First-principles data

crystal, symmetry, method, rms Fermi velocity [10⁵ m/s], intraband plasma frequency for a-axis polarisation [eV], intraband plasma frequency for b-axis polarisation [eV], plasma energy along the c direction [eV]
TaNb2B2, P4/mbm, r²SCAN, 6.27, 4.12, 4.12, 5.47